| crystal | symmetry | method | result | measured |
|---|---|---|---|---|
| orthorhombic AcMg2InSe5 | #36 | r²SCAN+rVV10 | density 5.91 g/cm³; cohesive energy 4.11 eV/atom | - |
| tetragonal EuNi2Ru2B4 | #77 | PBE | net moment 0.75 μB/atom | - |
| monoclinic BaBe(PO4)F | #9 | r2SCAN | density 4.34 g/cm³; energy above competing phases -19 meV/atom; cohesive energy 5.86 eV/atom | BaBe(PO4)F (babefphite, P1): density = 4.31 g/cm³ (measured specific gravity, natural mineral) |
| monoclinic Ca2YNbO6 | #14 | r2SCAN | volume 13.1 Å³/atom | - |
| CsTaN2 | I-42d | r²SCAN+rVV10 | density 6.78 g/cm³; energy above competing phases -256 meV/atom; cohesive energy 5.85 eV/atom | - |
| monoclinic Fe2O3 (iron sesquioxide) | #15 | r²SCAN+U | energy of formation -1.63 eV/atom | Fe2O3 (R-3c): formation enthalpy = -824.2 kJ/mol, or -1.708 eV/atom |
| orthorhombic WCrPt2 | #25 | r2SCAN | energy of formation -0.26 eV/atom | - |
| AgBiOCl2 | P21/m | r²SCAN+rVV10 | shear modulus 22 GPa; Young's modulus 59 GPa | - |
| triclinic H7P3O5Cl2 | #1 | r²SCAN+D4 | net moment 0.00 μB/atom | - |
| monoclinic CsSbP2S6 | #4 | HSE06 | computed band gap 3.12 eV | - |
| triclinic BaAl2TiO6 | #1 | r²SCAN+U | energy of formation -3.27 eV/atom | - |
| trigonal TlCu3S2 | #164 | HSEsol | energy of formation -0.29 eV/atom | TlCu3S2 (C2/m): formation enthalpy = -145.8 kJ/mol (298 K, EMF) |